First-principles data

Compound, Symmetry, Functional, Remark, E_f [eV per atom]
In4AlP4Sb, I-4m2, DFT (r2SCAN), doubtful: it includes the strain energy of another functional's geometry, -0.37